First-principles data

AgGaTe₂ (space group I4̄2d, tetragonal), point defect Se_Ga, site fraction 1/8 / r2SCAN (remark: doubtful: it includes the strain energy of another functional's geometry) / substitution energy: 2.58 eV
wurtzite SeZn (space group P6₃mc, hexagonal), point defect Ta_Zn, site fraction 1/24 / r²SCAN+D3(BJ)-ATM (remark: doubtful) / substitution energy: 3.59 eV
Ba₃NaO₆Ru (space group R3̄c, rhombohedral), point defect K_Ba, site fraction 1/12 / r2SCAN (remark: not the ground state) / substitution energy: 3.60 eV
Li₂NbO₃ (space group C2/m, monoclinic), point defect In_Nb, site fraction 1/6 / SCAN+rVV10 (remark: doubtful: it includes the strain energy of another functional's geometry) / substitution energy: 2.84 eV
BiInOSc₄ (space group P2₁/m, monoclinic), point defect Ta_Sc (site 1 of 3), site fraction 1/16 / HSE06 (remark: doubtful: it includes the strain energy of another functional's geometry) / substitution energy: 2.81 eV
CrNaSe₂ (space group R3m, rhombohedral), point defect Cl_Se (site 2 of 2), site fraction 1/14 / r2SCAN / substitution energy: -0.23 eV
Co₂Y₂Zn (space group P4/mbm, tetragonal), point defect Li_Zn, site fraction 1/6 / HSE06 (remark: doubtful: it relaxed to a cell whose proportions differ from the given one's by over 8%) / substitution energy: -9.71 eV
O₅Ru₂ (space group C2/c, monoclinic), point defect Cl_O (site 3 of 3), site fraction 1/20 / MACE-MPA-0 (machine-learned potential) / substitution energy: 1.38 eV
Ge₅Si₇ (space group Pm, monoclinic), point defect C_Ge (site 1 of 5), site fraction 1/10 / r2SCAN / substitution energy: 1.40 eV
Mg2ScPd2 (space group P-3m1), Zn substituting for Mg, 1 in 12 / SevenNet-l3i5 (machine-learned potential) / substitution energy: 0.12 eV
Ca₂PdPtSn₄ (space group Amm2, orthorhombic), point defect Au_Pd, site fraction 1/4 / r²SCAN+SOC (remark: doubtful: it includes the strain energy of another functional's geometry) / substitution energy: 0.70 eV
AsB₅P₂Sb₂ (space group R3m, rhombohedral), point defect Sn_Sb (site 2 of 2), site fraction 1/6 / LAK (remark: doubtful: it includes the strain energy of another functional's geometry) / substitution energy: 0.87 eV
ScRh6Ga5 (space group C2/m), Ge substituting for Ga (site 3 of 3), 1 in 15 / r2SCAN / substitution energy: 1.00 eV
Al₅MoTi₂ (space group P4/mmm, tetragonal), point defect Nb_Ti (site 2 of 2), site fraction 1/8 / PBEsol / substitution energy: 0.30 eV
HfZrNb2N4 (space group P-1), O substituting for N (next to 1 Hf, 3 Nb and 2 Zr), 1 in 16 / HSE06 / substitution energy: -1.24 eV
MgCd2ZnO4 (space group Cm), Al substituting for Mg (site 1 of 2), 1 in 4 / r²SCAN+SOC (remark: doubtful: it includes the strain energy of another functional's geometry) / substitution energy: -1.11 eV